Computed values

| formula | symmetry | method | computed E_gap [eV] | experiment |
|---|---|---|---|---|
| MgHgAuAlO4 | #10 | HSE | 1.72 | - |
| Zr2CTe | R-3m | GGA-PBEsol | 0.00 | - |
| MgCuP7 | #198 | r²SCAN | 1.56 | - |
| LiAlSi2As4 | I-4 | DD-RSH-CAM with spin-orbit coupling | 1.75 | - |
| Ta2IrB2 | #127 | r²SCAN | 0.00 | - |
| Mn3TaO8 | #65 | HSE | 1.82 | - |
| MgPtF6 | R-3 | DD-r2SCANH with spin-orbit coupling | 7.42 | - |
| InGaP2 | F-43m | HSE | 1.48 | Ga0.5In0.5P (alloy, F-43m): band gap 1.9 eV (298 K, direct, random alloy (disordered Ga/In)) |
| Cu3TaTe3Se | #160 | HSE | 1.70 | - |
| KCdWTe2Cl3 | P3 | HSE | 1.53 | - |
| LiBe2AlS4 | I-4 | DD-r2SCANH | 4.90 | - |
| Ta2VO6 | #136 | HSE | 1.47 | - |
| V2W2O11 | #166 | r2SCAN+U | 1.95 | - |
| CsHgAlSe3 | C2/c | HSE | 2.87 | - |
| VAl3B8 | #191 | r²SCAN | 0.00 | - |
| barium nickelate | #62 | HSE | 3.39 | - |